[CCSD(T)//ωB97X-D3(BJ)] dissociative electron attachment to gas-phase SO₂F yielding SO₂⁻ + F (remark: not checked against measurements): thermochemical threshold at 0 K = 0.60 eV
[ωB97M-V//ωB97X-D3(BJ)] NH⁺ + NH + 2e⁻ channel in electron ionization of gaseous N₂H₂, parent molecule: diazene (remark: a ground state's spin is unsure): thermochemical threshold at 0 K = 18.68 eV
[CCSD(T)//ωB97X-D3(BJ)] the gas-phase ion-pair formation e⁻ + POCl → PCl⁺ + O⁻ + e⁻ (remark: not checked against measurements): thermochemical threshold at 0 K = 14.28 eV
[B2GP-PLYP-D3(BJ)//ωB97X-D3(BJ)] gas-phase EI fragmentation GaH₃(PH₃) + e⁻ → [GaH₂(PH₃)]⁺ + H + 2e⁻ (remark: not checked against measurements): thermochemical threshold at 0 K = 9.21 eV